First-principles data

| Formula | Symmetry | Case | Method | Remark | Result |
|---|---|---|---|---|---|
| MgP2Sn | I-42d | (110) facet, outermost layer MgP2Sn, subsurface MgP2Sn | r2SCAN | - | Δz of surface Mg (positive away from the slab center) -0.36 Å; Δz of surface Sn (positive away from the slab center) -0.43 Å |
| Sb4Se3S3 | Pmc21 | (010) surface, ending in S over Sb, S, Se and Sb, from the bulk band edges | r2SCAN+rVV10 | - | E_vac − E_CBM 4.98 eV |
| BaGeO9Si3 | P-6c2 | V_Ba defect | r2SCAN with HSE06 band edges | further charges may be stable | emission bandwidth at 300 K for electron capture by a center of charge -1 0.84 eV |
| BiO3Sc | R3c | H_i defect | HSE06 | - | transition level (+1/-1) above Ev 3.32 eV; transition level (+1/-1) below Ec 0.97 eV |
| bixbyite O3Y2 | - | Al_Y-Ge_Y associate | PBE0 | some electrons of Al_Y–Ge_Y(-3) may be the host's own; some electrons of Al_Y–Ge_Y(-5) may be the host's own; Al_Y–Ge_Y(-5) may not be converged | transition level (-3/-5) above Ev 5.90 eV |
| AsPSiZn | Cc | O_As defect, optimal growth conditions for forming the defect | r2SCAN with HSE06 band edges | - | formation energy ΔEf with the Fermi level at the center of the bandgap 2.27 eV |
| LiMg2RuH7 | P63/mmc | Al on Mg's site | r2SCAN with HSE06 band edges | - | donor level (+1/0) above Ev 4.46 eV; donor level (+1/0) below Ec 0.08 eV |
| GeHg2P4Si | I-4 | neutral V_Si defect, Si-rich chemical potentials | r2SCAN | ends as P on Si's site beside a vacancy of P | change in total magnetic moment 0.0 Bohr magnetons |
| AlCCl4CuO | P-1 | (010) facet, outermost layer a half-occupied layer of Cl, subsurface O, from the bulk band edges | HSE06 | - | ionization energy 8.10 eV |
| wolframite-type MgMoO4 | - | V_O defect, on the 4g position, fractional coordinates 0.28, 0.39, 0.06 | r2SCAN with HSE06 band edges | further charges may be stable | double donor level (+2/+1) above Ev 2.86 eV; double donor level (+2/+1) below Ec 1.09 eV; donor level (+1/0) above Ev 3.55 eV; donor level (+1/0) below Ec 0.40 eV |
| MgSi2Y2 | P4/mbm | (110) facet, outermost layer a half-occupied layer of Mg, subsurface Y | r2SCAN | - | azimuthally averaged tensile surface stress 1.0 N/m |
| Zr0.262Sn0.738O2 | P42/mnm | chemically disordered alloy | r2SCAN | - | mixing energy 14.9 meV atom⁻¹; interaction parameter of mixing Ω_mix 0.232 eV per shared site; theoretical density 6.45 g/cc; unit-cell volume increase over the Vegard value 0.2 % |